| crystal | symmetry | functional | result |
|---|---|---|---|
| Cs2RbWF6 | Fm-3m | r2SCAN+U | Bader partial charge averaged over Cs sites 0.93 e; Bader partial charge averaged over Rb sites 0.90 e; Bader partial charge averaged over W sites 2.19 e; Bader partial charge averaged over F sites -0.82 e |
| Ti4ZnBi | Cmmm | r2SCAN | Bader partial charge averaged over Ti sites 0.55 e; Bader partial charge averaged over Zn sites -0.92 e; Bader partial charge averaged over Bi sites -1.29 e |
| ZrFeP | P-62m | r2SCAN | Bader partial charge averaged over Zr sites 1.56 e; Bader partial charge averaged over Fe sites 0.01 e; Bader partial charge averaged over P sites -1.57 e |
| Sc4PtGa12 | Im-3m | r2SCAN | Bader partial charge averaged over Sc sites 1.47 e; Bader partial charge averaged over Pt sites -1.36 e; Bader partial charge averaged over Ga sites -0.38 e |